Simulation summary

With r2SCAN + T-matrix and Boltzmann transport, we obtain for substitutional P on the C site in 4H-silicon carbide (4H, C(k) site, q = +1, defect concentration 1×10²⁰ cm⁻³, free-carrier scattering neglected, directionally averaged) (remark: this method missed its lab check on dopants that give free carriers; the defect's scattering is probably a little low) a relative lowering of the 300 K lattice thermal conductivity of 32 % and a defect-induced thermal resistivity at room temperature of 1.1 m K/kW.

With PBEsol (partly with r2SCAN force constants) + T-matrix and Boltzmann transport, we obtain for a vacant O lattice site in wurtzite zinc oxide [#186] (q = +2, defect density 1×10²⁰ cm⁻³, without phonon-carrier scattering, orientational average) (remark: the same calculation in r2SCAN missed its lab check on dopants that give free carriers; the defect's scattering is probably a little low; a lower structure may have been missed; this charge state may not be the stable one) a relative lowering of the 300 K lattice thermal conductivity of 43 % and a defect-induced thermal resistivity at room temperature of 16 m K/kW.